Computed values

r²SCAN+rVV10 run on Lu(OH)2Cl (Pnma), at 300 K finished: median group velocity of heat-carrying phonons along the direction of lowest thermal conductivity = 1.8 km/s, median relaxation time τ of the heat carriers in the most thermally resistive direction = 40 ps
r²SCAN run on gamma-zirconium monohydride (P42/mmc, no. 131) finished: ΔEf = -0.49 eV/atom